tetragonal polymorph of ZrO2 (P42/nmc) with 3.12% of its cation sites taken by Ge and 3.12% by Ce, stress-free, one quasi-random Zr30GeCeO64 cell by HSE06 on r²SCAN+rVV10 geometries (remark: the same calculation in r2SCAN+rVV10 missed its lab check) => ΔE vs. Pca2_1 -4.0 meV per formula unit
amorphous HfO2 with 6.7 OH groups/nm², reacted CF2 (turned into CHF2 (with H from the slab, on Hf and O)), coverage 0.84 per nm² by r²SCAN on r²SCAN+rVV10 geometries (remark: one small patch, and a learned potential made the glass; other products may be lower) => adsorption-induced vacuum level shift ΔE_vac (relative to the surface without adsorbate) 0.16 eV
single Cl adatom on the Pd(111) surface by PBEsol => shortest adatom–Pd bond length at the global-minimum site 2.38 angstrom, height h at the preferred adsorption site, above the top atom of the clean surface 1.74 angstrom, Bader charge at the lowest-energy site -0.32 e, unsigned Hirshfeld spin moment of the adatom in its ground-state adsorption site 0.00 Bohr magnetons, energy of the hcp hollow relative to the fcc hollow 0.150 eV
Al replacing In, plus added F, near the interface of an amorphous HfO2 layer on amorphous In2O3, 6.7 Å into the amorphous In2O3 from interface 1 by HISS (remark: one site in one model; a metastable level in HSE06; includes a wider rearrangement of the stack; the same calculation in HSE06 missed its lab check) => (0/-1) charge transition level above the VBM of amorphous In2O3 1.67 eV